Calculated properties

compound  method  remark  log10 of the high-pressure rate constant in s⁻¹ (200 °C)  log10 of the high-pressure rate constant in s⁻¹ (300 °C)  log10 of the high-pressure rate constant in s⁻¹ (400 °C)
gas-phase reaction SnH3(OEt) → SnH3(OH) + C2H4  transition-state theory on PBE0-D3(BJ)  not checked against measurements  -13.8  -8.9  -5.5
gas-phase reaction Bi(NMe2)3 → BiH(NMe2)2 + MeN=CH2  transition-state theory on ωB97M(2)//PBE0-D3(BJ)  not checked against measurements  -10.2  -6.1  -3.1
gas-phase reaction SiH2(NHtBu)2 → Si(NHtBu)2 + H2  transition-state theory on r2SCAN-D4//PBE0-D3(BJ)  not checked against measurements  -17.4  -12.0  -8.2
the gas-phase reaction AsH2(iPr) → AsH3 + propene  transition-state theory on CCSD(T)//PBE0-D3(BJ)  not checked against measurements  -14.5  -9.6  -6.1
gas-phase reaction Si(NEtMe)4 → SiH(NEtMe)3 + MeN=CHMe  transition-state theory on PBE0-D3(BJ)  not checked against measurements  -21.6  -15.5  -11.2
gas-phase reaction Sb(NiPr2)3 → SbH(NiPr2)2 + iPrN=CMe2  transition-state theory on ωB97M-V//PBE0-D3(BJ)  not checked against measurements  -12.4  -7.8  -4.7
the gas-phase reaction Cd(NEtMe)2 → Cd(NHMe)(NEtMe) + C2H4  transition-state theory on r2SCAN-D4//PBE0-D3(BJ)  not checked against measurements; a lower saddle may have been missed  -12.5  -8.0  -4.7
gas-phase reaction Ta(NtBu)H(NMe2)2 → Ta(NtBu)(NMe2) + HNMe2  transition-state theory on r2SCAN-D4//PBE0-D3(BJ)  not checked against measurements; the saddle lies below the separated products  -19.3  -12.7  -8.0
gas-phase reaction SnMe3(tBu) → SnHMe3 + Me2C=CH2  transition-state theory on CCSD(T)//PBE0-D3(BJ)  not checked against measurements  -23.6  -17.0  -12.4
gas-phase reaction Be(OtBu)2 → Be(OH)(OtBu) + Me2C=CH2  transition-state theory on ωB97M(2)//PBE0-D3(BJ)  not checked against measurements  -14.8  -9.8  -6.2
gas-phase reaction AlMe2(StBu) → AlMe2(SH) + Me2C=CH2  transition-state theory on ωB97M-V//PBE0-D3(BJ)  not checked against measurements  -11.9  -7.3  -4.1
gas-phase reaction SnH3(iPr) → SnH2 + C3H8  transition-state theory on r2SCAN-D4//PBE0-D3(BJ)  not checked against measurements  -7.9  -4.1  -1.5